Calculated properties

Calculations on carbon dioxide (CO<sub>2</sub>) in P6<sub>4</sub>22 with DFT (PBEsol) yield a density of 3.009 g/cm³, a mean distance to the nearest neighbour of 1.389 Å, a lattice constant a of 4.258 Å, a lattice constant c of 4.640 Å and a mean distance from the C site to its 4 nearest neighbours of 1.389 Å. As measured, CO2 (cubic, Pa-3) has a density of 1.56 g/cm³ (194 K). With DFT (PBEsol), we obtain for strontium ruthenium niobium oxide (Sr<sub>2</sub>RuNbO<sub>6</sub>) in P4/mmm (under uniaxial strain of -1% in the [001] direction) a volume of 12.4 Å³/atom. Calculations on Ga<sub>2</sub>AlPSb<sub>2</sub> in P3m1 with PET-OMat-S (machine-learned potential) yield a bulk modulus of 52 GPa. Calculations on potassium iodide (KI) in Fm-3m with r2SCAN meta-GGA yield a density of 3.091 g/cm³, a mean distance to the nearest neighbour of 3.546 Å, a lattice constant a of 7.092 Å and a mean distance from the K site to its 6 nearest neighbours of 3.546 Å. Experimentally, it has a density of 3.12 g/cm³ (NaCl type) and a = 7.066 Å (starting material, X-ray diffraction). Calculations on Ga<sub>8</sub>Te<sub>3</sub>Se<sub>3</sub>S<sub>2</sub> in Pm ([100]–[010] shear strain: +4.5%) with HSE06@PBE yield a theoretical band gap of 1.12 eV. Calculations on ordered Si<sub>0.5</sub>Ge<sub>0.5</sub> in P6<sub>3</sub>/mmc with r2SCAN meta-GGA (remark: doubtful: it includes the strain energy of another functional's geometry) yield a formation energy of 0.47 eV/atom. With HSE06@PBE, we obtain for Ca2SiO4 in P-3m1 a theoretical smallest direct gap of 6.023 eV. With DFT (PBEsol), we obtain for a 2D sheet of BiAsS<sub>3</sub> (lattice fixed to that of BiSbS<sub>3</sub>) an electron affinity of 5.07 eV.